Simulation summary

[ωB97M-V/SMD//B3LYP-D4] hydrolytic cleavage of the silicon–carbon bond in Si(OH)2F-CH2SiH3 (a molecular model for SiC or SiCO) by liquid water, +3 explicit H2O, pure H2O, associative (remark: this method missed its lab check): ΔE_el(separated reactants → reactant complex) = -41.7 kJ/mol, TS1 electronic energy relative to infinitely separated reactants (Si-O bond forming, 3 H transfers) = 27.4 kJ/mol, electronic energy of the adduct intermediate relative to the separated reactants = 15.3 kJ/mol, electronic energy change from the separated reactants to the second transition state, in which the Si–C bond is cleaved and 3 H transfers take place = 124.2 kJ/mol, ΔE_elec of the product complex vs. separated reactants = -111.8 kJ/mol
[r2SCAN meta-GGA] Cl/Si(100) at a coverage of 10.2 atoms/nm² (starting from the clean p(2×2) buckled-dimer surface), one impact of a neutral 25 eV Ar atom, incident along the normal, aimed at a point 0.1 Å from the highest Si atom, on a line that passes 1.85 Å from Cl 1.0 Å above the top and 0.10 Å from Si at the top, slab at 0 K (remark: not checked against measurements; one trajectory, not a mean): lasting change in total energy on going from the undisturbed target and free incident particle to the relaxed target plus any departed particles at rest = 1.63 eV
[HSE06 at r2SCAN's lattice] alpha-quartz SiO2 in P3221, N on O's site next to S on O's site, charge 0, C1 symmetry: ⟨d(N–Si)⟩ over 2 Si neighbors of the defect N = 1.685 Å
[B2GP-PLYP-D3(BJ)//ωB97X-D3(BJ)] SnClBr + Br⁺ + 2e⁻ channel in the electron ionization of gas-phase SnClBr2 (remark: not checked against measurements): thermochemical threshold at 0 K = 13.01 eV
[r2SCAN ΔSCF on r2SCAN+rVV10 geometries] am-Al2O3 with a surface OH concentration of 7.2 per nm², surface Al atom (bonded to 5 O, and to N of the adsorbate; 1.9 Å below the adsorbate-free surface's top heavy atom) beside intact adsorbed MeNH2, at a coverage of 0.90/nm² (remark: one small patch, and a learned potential made the glass; the surface is metastable, as it has a lower form): Al 2p3/2 binding energy shift relative to the substrate peak = 0.54 eV, initial-state contribution to the substrate-referenced aluminum 2p3/2 binding-energy shift = 0.43 eV, final-state (screening) contribution to the Al 2p3/2 binding energy shift from the substrate line = 0.11 eV
[optB88-vdW//r2SCAN+rVV10] Cu2O(100) model of the Cu native oxide, with 5.6 bridging OH sites per nm², reaction O-H* + MoO2Br2 → O-MoOBr2(OH)*, surface cell area 1.43 nm² (remark: r2SCAN+rVV10 missed its lab check on barriers): transition-state energy referenced to the reactants at infinite separation = -0.02 eV
[HSE06 on r2SCAN geometries] 4H-SiC:N (P63mc, [N] = 1.3×10²¹ cm⁻³, 2.78% of Si sites), ordered neutral k-site dopants, 4 C neighbors, undoped-host lattice (r2SCAN), site sym. m, w/o SOC (remark: not checked against measurements; another form is close in energy, and other methods may prefer it): theoretical doped-supercell band gap (filled to empty bands, sampled k-points) = 1.141 eV
[r2SCAN meta-GGA] amorphous oxide with a metal composition of In:Ga:Zn = 1:4:1, O atom (bonded to 3 Ga; 2.95 Å from the defect) at an O vacancy holding one H (charge -1; as H on metal; the missing O was bonded to 3 Ga; nearest metals Ga at 1.8 Å, Ga at 2.0 Å, Ga at 2.3 Å, In at 2.8 Å and Ga at 2.9 Å) (remark: such values missed their lab check; a learned potential made the glass; metals trap two of the electrons, and in HSE06 such forms are almost never as stable as charge +1; includes a lasting rearrangement of the glass): ¹⁷O quadrupole coupling C_Q (eQV_zz/h) = 5.72 MHz, quadrupole asymmetry parameter η = 0.40
[HSE06 hybrid DFT] tetragonal barium titanate, Al_{i} (remark: the perfect host is probably unstable at 0 K; a lower state may be missing; a further charge may be stable; this method missed its lab check): highest stable charge state = 3 e, lowest thermodynamically stable charge state = 0.00 e
[B3LYP-D4/C-PCM with no outer waters] aqueous species Zr(C2O4)(OH)3(H2O)⁻, distorted octahedral, singlet, ligand bound by 2 carboxyl O; ligand, in any protonation state: oxalate: highest vibrational wavenumber in the harmonic approximation = 3843 1/cm
[rev-vdW-DF2//r2SCAN+rVV10] bare Ru(0001), dicarbonyl(cyclopentadienyl)(ethyl)ruthenium adsorbed, 1.01 nm² cell (remark: this method missed its lab check on desorption): energy change on adsorption of the intact molecule (negative if bound) = -2.72 eV
[LAK on r2SCAN geometries] amorphous In-Zn oxide (In:Zn = 1:3), Zn atom (bonded to 5 O; to 4 O without the defect; 3.66 Å from the defect) at an O vacancy (charge 0; the missing O was bonded to 2 In and 2 Zn; nearest metals Zn at 1.5 Å, In at 1.9 Å, In at 2.4 Å, Zn at 2.6 Å and Zn at 3.0 Å) (remark: such values missed their lab check; a learned potential made the glass; it may ionize in a larger cell; includes a lasting rearrangement of the glass): ⁶⁷Zn quadrupole coupling C_Q (eQV_zz/h) = -18.3 MHz
[vdW-DF2] SiCl4 adsorbed on bare Cu(110), coverage 0.93 per nm², intact (remark: the same calculation in r2SCAN+rVV10 missed its lab check; at best metastable, as a reacted form is lower in r2SCAN+rVV10): E_ad (negative values indicate attraction to the surface) = -0.38 eV
[PBEsol on r2SCAN geometries] cubic boron nitride in F-43m, Sn on N's site at the intrinsic stacking fault on (111), in the q = -1 charge state (remark: not checked against measurements): dopant segregation energy at the site closest to the fault plane, taken from the side of the polar fault with the lower dopant energy, negative values meaning segregation is favored = -0.428 eV
[B2GP-PLYP-D3(BJ)//ωB97X-D3(BJ)] gas-phase dissociative ionization e⁻ + SiF4(PMe3) → SiF4⁺ + PMe3 + 2 e⁻ (remark: not checked against measurements): thermochemical threshold at 0 K = 15.55 eV
[PBEsol + transition-state theory with r2SCAN vibrations] the Ni vacancy on Al-terminated D513 Ni2Al3(10-10), ideal cut, lowest-energy termination (remark: the same calculation in r2SCAN missed its lab check on pure metals' adatoms; its lowest form is Al vacancy plus Al on Ni's site; a lower path may exist): log10 D of the defect itself, not weighted by its concentration, in cm²/s at 300 °C across [010] = -22.0, base-10 logarithm of the surface mass-transport coefficient δD in cm³ s⁻¹ across [010] at 100 °C, stoichiometric material = -43.6, base-10 logarithm of the surface mass-transport coefficient δD in cm³ s⁻¹ across [010] at 300 °C, stoichiometric material = -31.1, base-10 logarithm of the surface mass-transport coefficient δD in cm³ s⁻¹ across [010] at 400 °C, stoichiometric material = -27.7